First-principles data

formula & space group & system & functional & remark & empty surface states below conduction bottom [eV] & tensile surface stress averaged over directions [N/m] \\
\hline
sulvanite-type VCu3Se4 (110) surface & - & terminated by a half layer of Cu2Se2 over CuVSe2 & r²SCAN & - & 0.13 & 0.1 \\
beta-NiO2H2 (01-13) surface & - & terminated by 0.5 H (out of NiH2) over a half layer of O, Ni0.5H0.5 (out of NiH2), a half layer of O, a half layer of O, Ni0.5H1.5 (out of NiH2), a half layer of O, O, NiH1.5 (out of NiH2) and O & r²SCAN+U+rVV10 & - & 0.59 & 0.4 \\
Mg3ZnO4 & P4/mmm & (111) surface, ending in half a plane of ZnO over MgO & r²SCAN & - & 1.02 & 2.7 \\
La2SiO4Se (001) surface & Pbcm & terminated by a half layer of LaSe over O & r²SCAN & - & 0.15 & 1.0 \\
Sm3MnGaS7 & P63 & (10-10) surface, ending in half a plane of Mn over 2 S & r²SCAN & 4f levels left out & 0.14 & -0.2 \\
tetragonal WNiSr2O6 (101) surface & - & terminated by a half layer of Ni over O & r²SCAN+U & - & 1.08 & -1.5 \\
Nb4BaO11 (10-12) surface & P6322 & terminated by O over O and 2 Nb & r²SCAN & - & 0.26 & -0.4 \\
Fe2P2O7 (001) surface & P-1 & terminated by 2 O over Fe & r²SCAN+U & - & 0.33 & 1.7 \\
LaZnAsO & R-3m & (10-11) surface, ending in Zn over As and O & r²SCAN & - & 0.57 & 0.3 \\
Fe2Sr3O5 (101) surface & Immm & terminated by a half layer of Sr over Sr and O & r²SCAN+U & - & 0.72 & 0.0 \\
CoF2 (110) surface & Fm-3m & terminated by CoF2 over CoF2 & r²SCAN+U & - & 0.38 & 1.8 \\
Sc2O3 (0001) surface & R-3c & terminated by Sc over 3 O & r²SCAN & - & 0.91 & -1.7 \\